DFT results

## In replacing Al at the (211) twin in θ CuAl2, solute concentration at the boundary of 1 atom/0.74 nm²
r2SCAN results
remark: not checked against measurements
E_seg at the most stable segregation site, relative to a substitutional site in bulk CuAl2 (negative if bound): -0.20 eV

## P substituting for Cu at the metastable form of the coincidence interface of Al-terminated θ-CuAl2(001) with N-terminated WC-type TaN(0001), substituting for Cu 2.7 Å from the interface plane, one solute atom per 1.08 nm², matched at 3:15 surface cells, rotated by 15°, TaN strained by 0.1% and -3.7%
r2SCAN results
remark: not checked against measurements; an idealized interface, with no sites tried inside the TaN; the clean interface may be only metastable; a lower structure may exist
solute binding energy relative to a substitutional site in bulk CuAl2, negative if bound: -1.10 eV

## substitutional Zn_Cu at the coincidence boundary between θ-CuAl2 (001) with Al termination and TiN (001), one solute per 0.72 nm² of interface, lattice-matched at 1:4 surface cells with a 0° twist, mismatch strain of 0.3% and 0.3% taken up by TiN
RPBE results
remark: not checked against measurements; an idealized interface, with no sites tried inside the TiN
E_seg at the most stable segregation site, relative to a substitutional site in bulk CuAl2 (negative if bound): 0.17 eV

## Mn substituting for Al at the coincidence interface of Al-terminated θ-CuAl2(001) with Ti(0001), solute replaces Al, solute–interface distance 3.5 Å, concentration 1 atom per 1.08 nm², surface meshes matched 3:15, azimuthal rotation 15°, epitaxial strains in Ti of 0.1% and -3.6%
r2SCAN results
remark: not checked against measurements; an idealized interface, with no sites tried inside the Ti; the partner has distorted; the host has moments that may be an artifact; the interface was relaxed in a higher electronic state
solute binding energy relative to a substitutional site in bulk CuAl2, negative if bound: -0.09 eV